First-principles data

Crystal & Space group & Case & Method & Remark & Result \\
\hline
CaCu2Sn & P4/mmm & - & GGA-PBEsol & without LO-TO splitting & top zone-centre optical mode 241 cm-1 \\
Ba$_4$PI$_4$Br & C2/m, No. 12 & - & GGA-PBEsol & doubtful & average electron effective mass 0.52 m0 \\
Pt$_3$IrSi$_2$ & P$\bar{4}$m2, No. 115 & - & HSE & - & bulk elastic modulus 250 GPa \\
YNiMnZn & R3m & - & SevenNet-l3i5 (machine-learned potential) & doubtful: it relaxed to a cell whose proportions differ from the given one's by over 8% & volume 18.5 Å3/atom \\
SbSAt & P2$_1$/m, No. 11 & - & DFT-LDA & - & bulk elastic modulus 20 GPa \\
CaBeSe$_2$ & I$\bar{4}$2d, No. 122 & - & GGA-PBEsol & - & directionally averaged hole effective mass (harmonic mean) 0.397 m0 \\
MoN$_2$F$_4$ & P$\bar{1}$, No. 2 & +1.6% uniaxial strain along [100], other dimensions held & HISS & - & highest spin moment of any atom 1.237 Bohr magnetons \\
Ta2Hf2Ru & I4/mmm & - & HSE & - & density of states within about 0.2 eV of the Fermi energy 0.898 states/eV per atom \\
SnS$_2$ & R$\bar{3}$m, No. 166 & +4.5% uniaxial strain along [1-100] & rVV10 & - & volume 24.0 Å3/atom \\
Mg$_2$RuCd & Imm2, No. 44 & - & SCAN & doubtful: it includes the strain energy of another functional's geometry & formation enthalpy -0.05 eV/atom \\
PrNiB$_2$ & Amm2, No. 38 & - & PET-OMat-S (machine-learned potential) & - & volume 15.0 Å3/atom \\
Co2Cd2Ge & P-3m1 & - & optB88-vdW & - & formation enthalpy 0.06 eV/atom \\
ordered CuIn$_{0.5}$Ga$_{0.5}$Te$_2$ & I$\bar{4}$, No. 82 & +1.5% biaxial strain in the (110) plane & MACE-MPA-0 (machine-learned potential) & without LO-TO splitting & top zone-centre optical mode 175 cm-1 \\
TaO$_2$ & P4$_2$/mnm, No. 136 & on the lattice of VO2 & PET-OMat-S (machine-learned potential) & doubtful: it relaxed to a cell whose proportions differ from the given one's by over 8% & lowest ω$_{opt}$(Γ) (< 0 if imaginary) -152.8 cm-1 \\
In$_3$IrAu$_2$ & P4/mmm, No. 123 & - & vdW-DF-cx & - & volume 18.8 Å3/atom \\
Y$_2$PdAg & Amm2, No. 38 & - & RPA@r2SCAN & - & formation enthalpy -0.59 eV/atom \\
ordered CuGaS$_{1.5}$Te$_{0.5}$ & P3m1, No. 156 & - & DFT-LDA & - & volume 19.8 Å3/atom \\
V4InAlC2 & P-6m2 & - & HSE & - & density of states within about 0.2 eV of the Fermi energy 0.438 states/eV per atom \\
Al2SiSe & I-42d & - & r²SCAN & - & a-axis lattice constant 5.703 angstrom; cell parameter along the c axis 11.53 angstrom; ρ 2.853 g cm⁻³; mean NN distance 2.447 angstrom; average distance from Si to its 4 nearest neighbors 2.414 angstrom \\
HgGa$_2$S$_2$Se$_2$ & C2, No. 5 & - & PET-OMat-S (machine-learned potential) & without LO-TO splitting & top zone-centre optical mode 321 cm-1 \\
Ac$_2$SeSBr$_2$ & P$\bar{4}$m2, No. 115 & +1.5% biaxial strain in the (001) plane & r2SCAN+D3(BJ) & - & lowest ω$_{opt}$(Γ) (< 0 if imaginary) 55.06 cm-1; mean electronic dielectric constant ε$_∞$ 4.590; long-wavelength refractive index n$_∞$ averaged over polarisation directions 2.143; Δn (n$_e$ − n$_o$) -0.110 \\
Ta$_2$W$_3$Ni & R$\bar{3}$m, No. 166 & - & MACE-MPA-0 (machine-learned potential) & without LO-TO splitting & top zone-centre optical mode 220 cm-1 \\
LiGaSi2O6 & C222 & - & GGA-PBEsol & - & directionally averaged hole effective mass (harmonic mean) 2.514 m0 \\
Ta3Mo2 & I4/mmm & - & PET-OMat-S (machine-learned potential) & - & lowest ω$_{opt}$(Γ) (< 0 if imaginary) 67.91 cm-1 \\
Na$_3$TeF & Pm$\bar{3}$m, No. 221 & - & HSE & - & calculated energy gap 3.19 eV \\
Sr$_3$Ca$_3$CoCu$_2$Al$_3$ & Cm, No. 8 & - & WC & doubtful: it includes the strain energy of another functional's geometry & mixing enthalpy with respect to R3m SrCaCuAl and R3m SrCaCoAl 0.171 meV atom⁻¹ \\
AgCu2I4 & P-42m & -1.2% biaxial strain in the (001) plane & GFN1-xTB (tight binding) & doubtful: the average over energy may be far from the value at the Fermi level itself, and can even change the other way & density of states within about 0.2 eV of the Fermi energy 1.158 states/eV per atom \\
HfTaWMo & Pm, No. 6 & - & rev-vdW-DF2 & - & calculated energy gap 0.00 eV \\
Mg$_2$NBr & R3m, No. 160 & - & GGA-PBEsol & - & low-frequency dielectric constant 17.9 \\
ScW$_2$B$_6$ & P6/mmm, No. 191 & - & HSE & doubtful & density of states within about 0.2 eV of the Fermi energy 0.308 states/eV per atom \\
ordered W$_{0.5}$Mo$_{0.5}$O$_2$ & Cmmm, No. 65 & -2.25% uniaxial strain along [001] & TPSS & - & density of states within about 0.2 eV of the Fermi energy 0.257 states/eV per atom \\
ordered Zn$_{0.5}$Hg$_{0.5}$BiAs & Pm, No. 6 & - & HSE & - & density of states within about 0.2 eV of the Fermi energy 0.314 states/eV per atom \\